Formula, Space group, Case, Method, Remark, Result, experiment
Ca2 Cl2 O1, "P-3m1, trigonal", -, PBEsol+D3, -, mean atomic volume 20 Å3/atom, -
Y4Ir4Ga, C2/m, "neutral Y vacancy (6-fold site), 27-atom cell", HSE06, -, electronic DOS in a window of about ±0.4 eV centered on the Fermi energy 0.400 states/eV per atom, -
Co1 Y3, "Pnma, orthorhombic", "(001) face, 15.4 Å film", r²SCAN+rVV10, doubtful: it includes the strain energy of another functional's geometry, surface energy 1.3 J/m^2, -
Cu1 Pt1 Zn3, "C2/c, monoclinic", "(001) face, 4.3 Å film", HSE06, -, work function 4.5 eV, -
HfTiGe2O8, Pm, "S substituting for O (site 1 of 8), 6.25% S", MS-PBEl, -, calculated largest spacing between adjacent energy levels near the Fermi level 1.635 eV; calculated gap between the highest occupied and lowest unoccupied levels 1.635 eV, -
CaIn2Ge2, P-3m1, "(11-20) surface, 8.9 Å film", optB88-vdW, -, electronic DOS in a window of about ±0.2 eV centered on the Fermi energy 0.075 states/eV per atom, -
wolframite-type InTaO4, -, "(001) face, 5.2 Å film", HSEsol, -, calculated minimum direct energy gap 4.405 eV, -
Co, "P6/mmm, hexagonal", "(10-11) face, 9.8 Å film", PBEsol, -, work function 5.0 eV, Co (P63/mmc): work function 5 eV (approximate mid-value of reported values)
ScCoAl5, P4/mmm, "Fe substituting for Co, 1 in 4", optB88-vdW, -, electronic DOS in a window of about ±0.4 eV centered on the Fermi energy 0.362 states/eV per atom, -
Al2 Ba6 Cu3 Ga19, "P1, triclinic", close pair, HSE06, doubtful, electronic DOS in a window of about ±0.4 eV centered on the Fermi energy 0.287 states/eV per atom, -
Al5 Cu1, "P4/mmm, tetragonal", "Si dopant on an Al site (Si_Al) (site 1 of 3), 1 in 20", PBEsol, -, electronic DOS in a window of about ±0.4 eV centered on the Fermi energy 0.359 states/eV per atom, -
ordered Cd0.2Hg0.8Se0.4S0.6, "C2, monoclinic", -, r²SCAN, doubtful, formation enthalpy -0.3 eV atom⁻¹, -
C1 Ga1 La3, "C2/m, monoclinic", -, PBEsol, -, mean atomic volume 25 Å3/atom, -
Cu1 In1 O3, "R3m, rhombohedral", "(11-20) face, 6.8 Å film", r²SCAN, -, mean nearest-neighbour distance 1.900 Å; geometric slab thickness excluding atomic radii 5.199 Å; shortest interatomic distance 1.825 Å, -
Al5 Pd1, "I4/mcm, tetragonal", "neutral Pd vacancy (V_Pd), 48-atom cell", HSE06, -, electronic DOS in a window of about ±0.4 eV centered on the Fermi energy 0.249 states/eV per atom, -
In1 O4 Ru1, "P2/c, monoclinic", -, r²SCAN, not the ground state, maximum local spin moment 1.669 Bohr magnetons, -
ordered Rb1.5Na0.5AuBi, "Pm, monoclinic", -, PET-OMat-S+D3(BJ) (machine-learned potential), -, mean atomic volume 35 Å3/atom, -
ordered NbPtSe0.5S1.5Te2, -, 2D form, PBEsol, -, formation enthalpy -0.5 eV atom⁻¹, -
Ag4 Sc5 Zn1, "P4/mmm, tetragonal", "(110) face, 7.2 Å film", HISS, doubtful: it includes the strain energy of another functional's geometry, surface energy 1.3 J/m^2, -
KNa2P, Fm-3m, -, PBEsol, -, "elastic stiffness constant C44 17.35 GPa; Voigt-Reuss-Hill Poisson ratio ν_VRH 0.250; speed of sound (longitudinal, polycrystalline) 4.661 km s⁻¹; S-wave velocity of the polycrystalline material 2.691 km s⁻¹; Debye temperature from elastic constants 313.1 K", -
Mg1 Ru1 Si4, "Fmmm, orthorhombic", "neutral interstitial Si (Si_i), 24-atom cell, from the pure elements", r²SCAN, "doubtful: the cell, or its vacuum, may be too small for this result", E_form 2.4 eV, -
Au1 In6 La6 Ni1 Pt4, "P-62m, hexagonal", -, HSE06, -, mean atomic volume 24 Å3/atom, -
MnNb2S6, -, "neutral Nb vacancy in a sheet, 27-atom cell", MS0, not the ground state, work function 5.7 eV, -
Pt1 Rh1 Si2 Y1, "I-4m2, tetragonal", "neutral interstitial O atom (O_i), 25-atom cell", BEEF-vdW, -, electronic DOS in a window of about ±0.4 eV centered on the Fermi energy 0.507 states/eV per atom, -
Cd4SnS5, I4/mmm, -, PBEsol, -, electronic DOS in a window of about ±0.4 eV centered on the Fermi energy 0.122 states/eV per atom, -
La5Se4S, I4/mmm, "(110) surface, 12.0 Å film", mBEEF, doubtful: it includes the strain energy of another functional's geometry, surface energy 0.5 J/m^2, -
Heusler TmPd2Sn, -, "(110) face, 4.7 Å film", PBEsol+U, -, electronic DOS in a window of about ±0.2 eV centered on the Fermi energy 0.540 states/eV per atom; near-E_F spin polarization -3.02 %; maximum local spin moment 1.016 Bohr magnetons, -
Ti3Cu2O, P4132, "neutral Ti vacancy, 24-atom cell, from the pure elements", MACE-MPA-0 (machine-learned potential), -, E_form 1.6 eV, -
Co2 N2 Sr1, "I4/mcm, tetragonal", "(100) face, 6.0 Å film", HISS, -, ionization energy 3.1 eV, -
Ca1 Sb3, "C2/m, monoclinic", "neutral Ca vacancy (V_Ca), 32-atom cell, Sb-rich", HSE06, doubtful: it includes the strain energy of another functional's geometry, E_form 1.2 eV, -
Al3 C3 Dy1, "P63/mmc, hexagonal", "neutral C vacancy (V_C) (5-fold site), 42-atom cell, from the pure elements", MACE-MPA-0 (machine-learned potential), -, E_form 2.1 eV, -
Cu2Sb2S5, -, "Cd substituting for Sb in a sheet, 1 in 8", r²SCAN, -, avg. dopant–NN distance (3 neighbors) 2.449 Å, -